DFT results

r2SCAN+rVV10 run on a-Al2O3 with F coverage of 7.2 nm⁻², surface Al atom (bonded to 4 O and F, and to N of the adsorbate; 1.7 Å below the adsorbate-free surface's top heavy atom) beside intact adsorbed aniline, adsorbed at a surface density of 0.90 × 10¹⁴ per cm² (remark: one small patch, and a learned potential made the glass; the surface is metastable, as it has a lower form; a bond of the surface opens) finished: shortest Al–O bond = 1.83 angstrom, longest Al–O bond = 2.13 angstrom, Al–F bond length = 1.83 angstrom, length of the Al-N bond to the adsorbed species = 2.03 angstrom